DFT results

crystal & case & theory & remark & result \\
\hline
bare β-Mo2N(001) & reaction MoCl5 → MoCl4* + Cl*, 1.44 nm² cell, gas at 10 Pa & transition-state theory on rev-vdW-DF2//r2SCAN+rVV10 & this method missed its lab check on sticking probabilities; its electronic state is in doubt; r2SCAN+rVV10's magnetism here may be an artefact; the slab has a lower form & log10 of the net rate per site in s⁻¹, ignoring competing reactions (150 °C) 4.2; log10 of the net rate per site in s⁻¹, ignoring competing reactions (250 °C) 4.1; log10 of the net rate per site in s⁻¹, ignoring competing reactions (350 °C) 3.8; log10 of the net rate per site in s⁻¹, ignoring competing reactions (450 °C) 3.4 \\
bare W(110) & reaction Mo(CO)6 → Mo(CO)5* + CO* at a full inhibitor layer of 1-octanethiol (bound by OctSH → C8H17S* + ½ H2; 6.1 per nm²), 1.48 nm² cell, gas at 10 Pa & transition-state theory on rev-vdW-DF2//r2SCAN+rVV10 & not checked against measurements; from a constrained structure, not a true saddle; the final products' energy is unknown; the inhibitors move aside, over an unknown barrier; the top may be a constrained point on the way into the layer; with estimated vibrations & log10 of the net rate per site in s⁻¹, ignoring competing reactions (150 °C) -64.0; log10 of the net rate per site in s⁻¹, ignoring competing reactions (250 °C) -52.3; log10 of the net rate per site in s⁻¹, ignoring competing reactions (350 °C) -44.3 \\
bare C54-TiSi2(001) & reaction [C4H9O3P]H* + Hf(NMe2)4 → [C4H9O3P]Hf(NMe2)3* + HNMe2 (Hf(NMe2)4 = tetrakis(dimethylamido)hafnium) at a full inhibitor layer of butylphosphonic acid (bound by BuPO3H2 → PC4H10O3* + H*; 3.8 per nm²), less one molecule per cell,, 1.57 nm² cell, gas at 10 Pa & transition-state theory on rev-vdW-DF2//r2SCAN+rVV10 & not checked against measurements; a chelated product may be lower; from a constrained structure, not a true saddle; the slab has a lower form; the true top may be higher; with estimated vibrations & log10 of the net rate per site in s⁻¹, ignoring competing reactions (150 °C) -3.0; log10 of the net rate per site in s⁻¹, ignoring competing reactions (250 °C) -3.8; log10 of the net rate per site in s⁻¹, ignoring competing reactions (350 °C) -4.4 \\
bare Ru(10-10) & reaction MoCl5 → MoCl4* + Cl*, 0.92 nm² cell, gas at 10 Pa & transition-state theory on r2SCAN+rVV10 & this method missed its lab check on sticking probabilities; r2SCAN+rVV10's magnetism here may be an artefact & log10 of the net rate per site in s⁻¹, ignoring competing reactions (150 °C) 4.2; log10 of the net rate per site in s⁻¹, ignoring competing reactions (250 °C) 4.1; log10 of the net rate per site in s⁻¹, ignoring competing reactions (350 °C) 4.1; log10 of the net rate per site in s⁻¹, ignoring competing reactions (450 °C) 4.1 \\
clean (100)-oriented TiN surface & reaction MoO2Cl2 → MoO2Cl* + Cl* at a full inhibitor layer of CF3C2H4SH (bound by CF3C2H4SH → C3H4SF3* + ½ H2; 5.6 per nm²), A = 1.78 nm², P = 10 Pa & transition-state theory on optB88-vdW//r2SCAN+rVV10 & not checked against measurements; from a constrained structure, not a true saddle; its electronic state is in doubt; the final products' energy is unknown; the top may be a constrained point on the way into the layer; with estimated vibrations & log10 of the net rate per site in s⁻¹, ignoring competing reactions (250 °C) -35.2; log10 of the net rate per site in s⁻¹, ignoring competing reactions (400 °C) -27.7; log10 of the net rate per site in s⁻¹, ignoring competing reactions (550 °C) -22.9 \\
bare c-TaN(100) (distorted) & reaction MoCl5 → MoCl4* + Cl* at a full inhibitor layer of 3-hexyne (bound by hexyne → C6H9* + ½ H2; 3.2 per nm²), A = 1.54 nm², P = 10 Pa & transition-state theory on optB88-vdW//r2SCAN+rVV10 & not checked against measurements; each molecule is taken to wait as the bound ion; from a constrained structure, not a true saddle; its electronic state is in doubt; the adsorbed precursor is ionized, so this holds only at about one per cell; the ideal slab's distortion is peculiar to this cell; the inhibitors move aside, over an unknown barrier; the product can fall back, so it assumes a further step that takes 1 s; the top may be a constrained point on the way into the layer; with estimated vibrations & log10 of the net rate per site in s⁻¹, ignoring competing reactions (250 °C) -19.7; log10 of the net rate per site in s⁻¹, ignoring competing reactions (400 °C) -17.0; log10 of the net rate per site in s⁻¹, ignoring competing reactions (550 °C) -16.8 \\
HfO$_{2}$($\bar{1}$11) (monoclinic, hydroxylated, terminal OH 2.3/nm², bridging OH 2.3/nm²) & reaction O-H* + MoO2Cl2 → O-MoO2Cl* + HCl at a full inhibitor layer of butanethiol (bound by BuSH + OH* → C4H9S* + H2O; 3.8 per nm²), A = 1.31 nm², P = 10 Pa & transition-state theory on rev-vdW-DF2//r2SCAN+rVV10 & not checked against measurements; from a constrained structure, not a true saddle; the inhibitors move aside, over an unknown barrier; the products lie above the transition state; the separated products may be too high; with estimated vibrations & log10 of the net rate per site in s⁻¹, ignoring competing reactions (250 °C) -7.5; log10 of the net rate per site in s⁻¹, ignoring competing reactions (400 °C) -5.4; log10 of the net rate per site in s⁻¹, ignoring competing reactions (550 °C) -4.2 \\
wurtzite CoO(0001) with 5.7 bridging OH per nm² (a model of cobalt's native oxide), carrying the product of MoO2Cl2 → MoO2Cl* + Cl* & reaction MoO2Cl* + H2 → MoHOCl(OH)*, A = 1.40 nm², P = 10 Pa & transition-state theory on HSE06-D3(BJ)//r2SCAN+rVV10 & not checked against measurements; other bonds change too; the product can fall back, so it assumes a further step that takes 1 s; with estimated vibrations & log10 of the net rate per site in s⁻¹, ignoring competing reactions (150 °C) -21.0; log10 of the net rate per site in s⁻¹, ignoring competing reactions (250 °C) -16.6; log10 of the net rate per site in s⁻¹, ignoring competing reactions (350 °C) -15.3; log10 of the net rate per site in s⁻¹, ignoring competing reactions (450 °C) -14.8 \\
amorphous Al2O3 with 7.2 OH per nm² & reaction O-H* + MoO2(acac)2 → O-MoO2(acac)* + Hacac (MoO2(acac)2 = bis(acetylacetonato)dioxomolybdenum) at a full inhibitor layer of acetylacetone (enol) (bound by Hacac + OH* → C5H7O2* + H2O; 3.6 per nm²), less one molecule per cell,, 1.11 nm² cell, gas at 10 Pa & transition-state theory on rev-vdW-DF2//r2SCAN+rVV10 & not checked against measurements; crowded by its periodic images; from a constrained structure, not a true saddle; one patch of a glass that a learned potential made; the inhibitors move aside, over an unknown barrier; the slab has a lower form; the top may be a constrained point on the way into the layer; with estimated vibrations & log10 of the net rate per site in s⁻¹, ignoring competing reactions (150 °C) -8.8; log10 of the net rate per site in s⁻¹, ignoring competing reactions (250 °C) -8.1; log10 of the net rate per site in s⁻¹, ignoring competing reactions (350 °C) -7.5 \\
amorphous SiO$_{2}$ with 4.1 OH/nm² after O-H* + Ru(cymene)(chd) → O-Ru(cymene)(chd·H)* & reaction Ru(cymene)(chd·H)* + H2 → Ru(chd·H)(H2)* + cymene (with further changes of bonds), A = 1.45 nm², P = 10 Pa & transition-state theory on HSE06-D3(BJ)//r2SCAN+rVV10 & not checked against measurements; a lower path may exist; one patch of a glass that a learned potential made; other bonds change too; the precursor's own reaction is doubtful; the saddle covers only part of the step; the slab has a lower form; with estimated vibrations & log10 of the net rate per site in s⁻¹, ignoring competing reactions (150 °C) -9.6; log10 of the net rate per site in s⁻¹, ignoring competing reactions (250 °C) -6.7; log10 of the net rate per site in s⁻¹, ignoring competing reactions (350 °C) -4.8; log10 of the net rate per site in s⁻¹, ignoring competing reactions (450 °C) -3.5 \\
amorphous Si$_{3}$N$_{4}$ bearing 4.3 fluorine atoms and 4.3 NH groups per square nanometer & reaction F* + Hf(MeCp)2Me(OMe) → OMe* + Hf(MeCp)2MeF (Hf(MeCp)2Me(OMe) = methoxo(methyl)bis(methylcyclopentadienyl)hafnium), A = 1.16 nm², P = 10 Pa & transition-state theory on rev-vdW-DF2//r2SCAN+rVV10 & this method missed its lab check on sticking probabilities; a higher saddle may lie on the way; its edge-sharing tetrahedra may be unusually reactive; one patch of a glass that a learned potential made; the slab has a lower form & log10 of the net rate per site in s⁻¹, ignoring competing reactions (150 °C) -8.4; log10 of the net rate per site in s⁻¹, ignoring competing reactions (250 °C) -7.7; log10 of the net rate per site in s⁻¹, ignoring competing reactions (350 °C) -7.3; log10 of the net rate per site in s⁻¹, ignoring competing reactions (450 °C) -6.9 \\
bare Mo(110) & reaction Mo(CO)6 → Mo(CO)5* + CO* at a full inhibitor layer of N,N-dimethylaniline (bound by PhNMe2 → C8H10N* + ½ H2; 2.0 per nm²), less one molecule per cell,, 1.54 nm² cell, gas at 10 Pa & transition-state theory on rev-vdW-DF2//r2SCAN+rVV10 & not checked against measurements; an unconfirmed saddle; the product can fall back, so it assumes a further step that takes 1 s; with estimated vibrations & log10 of the net rate per site in s⁻¹, ignoring competing reactions (150 °C) 2.5; log10 of the net rate per site in s⁻¹, ignoring competing reactions (250 °C) 2.3; log10 of the net rate per site in s⁻¹, ignoring competing reactions (350 °C) 2.2 \\
amorphous TiO2 with 4.1 OH per nm², carrying the product of O-H* + Mo(cht)(CO)3 → O-Mo(CO)3(cht·H)* & reaction Mo(CO)3(cht·H)* + H2 → MoH(CO)3(cht·H)* + H* (with that H on an atom that held the fragment), 1.46 nm² cell, gas at 10 Pa & transition-state theory on optB88-vdW//r2SCAN+rVV10 & not checked against measurements; a higher saddle may lie on the way; one patch of a glass that a learned potential made; the product can fall back, so it assumes a further step that takes 1 s; with estimated vibrations & log10 of the net rate per site in s⁻¹, ignoring competing reactions (150 °C) -9.3; log10 of the net rate per site in s⁻¹, ignoring competing reactions (250 °C) -8.7; log10 of the net rate per site in s⁻¹, ignoring competing reactions (350 °C) -8.3; log10 of the net rate per site in s⁻¹, ignoring competing reactions (450 °C) -8.0 \\
bare copper(110) & reaction HfCl4 → HfCl3* + Cl* at a full inhibitor layer of butanethiol (bound by BuSH → C4H9S* + ½ H2; 5.6 per nm²), less one molecule per cell,, A = 1.08 nm², P = 10 Pa & transition-state theory on r2SCAN+rVV10 & not checked against measurements; from a constrained structure, not a true saddle; the inhibitors move aside, over an unknown barrier; the top may be a constrained point on the way into the layer; with estimated vibrations & log10 of the net rate per site in s⁻¹, ignoring competing reactions (150 °C) -7.0; log10 of the net rate per site in s⁻¹, ignoring competing reactions (250 °C) -5.7; log10 of the net rate per site in s⁻¹, ignoring competing reactions (350 °C) -4.7 \\
hydroxylated wurtzite ZnO(0001) (5.6 bridging OH/nm²) & reaction O-[C3H9Si]* + MoO2Cl2 → O-MoOCl2(O[C3H9Si])* at a full inhibitor layer of (dimethylamino)trimethylsilane (bound by SiMe3(NMe2) + H* → SiC3H9* + C2H7N; 2.8 per nm²), less one molecule per cell,, A = 1.44 nm², P = 10 Pa & transition-state theory on rev-vdW-DF2//r2SCAN+rVV10 & not checked against measurements; an unconfirmed saddle; other bonds change too; the polar slab has an unscreened field; the product can fall back, so it assumes a further step that takes 1 s; with estimated vibrations & log10 of the net rate per site in s⁻¹, ignoring competing reactions (250 °C) -8.2; log10 of the net rate per site in s⁻¹, ignoring competing reactions (400 °C) -4.1; log10 of the net rate per site in s⁻¹, ignoring competing reactions (550 °C) -5.4 \\
Cu2O(100) with 5.6 bridging OH per nm² (a model of copper's native oxide), carrying the product of O-H* + Ru(EtCp)(NC4H4) → O-Ru(EtCp)* + pyrrole & reaction Ru(EtCp)* + H2 → RuH(EtCp)* + H* (with that H on an atom that held the fragment), A = 1.43 nm², P = 10 Pa & transition-state theory on r2SCAN+rVV10 & not checked against measurements; a lower path may exist; the precursor's own reaction is doubtful; the product can fall back, so it assumes a further step that takes 1 s; with estimated vibrations & log10 of the net rate per site in s⁻¹, ignoring competing reactions (150 °C) -18.2; log10 of the net rate per site in s⁻¹, ignoring competing reactions (250 °C) -16.7; log10 of the net rate per site in s⁻¹, ignoring competing reactions (350 °C) -15.7; log10 of the net rate per site in s⁻¹, ignoring competing reactions (450 °C) -14.9 \\
Mo native oxide, modeled as a-MoO$_{3}$ with 4.1 OH/nm² & reaction Hf(MeCp)2Me2 → Hf(MeCp)2Me* + Me* (Hf(MeCp)2Me2 = dimethylbis(methylcyclopentadienyl)hafnium), A = 1.46 nm², P = 10 Pa & transition-state theory on r2SCAN+rVV10 & this method missed its lab check on sticking probabilities; an upper limit; from a constrained structure, not a true saddle; one patch of a glass that a learned potential made; the product can fall back, so it assumes a further step that takes 1 s; with estimated vibrations & log10 of the net rate per site in s⁻¹, ignoring competing reactions (150 °C) -2.4; log10 of the net rate per site in s⁻¹, ignoring competing reactions (250 °C) -2.3; log10 of the net rate per site in s⁻¹, ignoring competing reactions (350 °C) -2.2; log10 of the net rate per site in s⁻¹, ignoring competing reactions (450 °C) -3.0 \\
Si0.5Ge0.5(100)-(2×1), with one Cl on each dimer atom & reaction Cl* + Si3H8 → SiH3* + SiH2(SiH3)Cl, 1.22 nm² cell, gas at 10 Pa & transition-state theory on optB88-vdW//r2SCAN+rVV10 & r2SCAN+rVV10 missed its lab check on sticking probabilities; a lower path may exist; one random arrangement of the alloy; with estimated vibrations & log10 of the net rate per site in s⁻¹, ignoring competing reactions (150 °C) -17.7; log10 of the net rate per site in s⁻¹, ignoring competing reactions (250 °C) -14.6; log10 of the net rate per site in s⁻¹, ignoring competing reactions (350 °C) -12.4; log10 of the net rate per site in s⁻¹, ignoring competing reactions (450 °C) -10.8 \\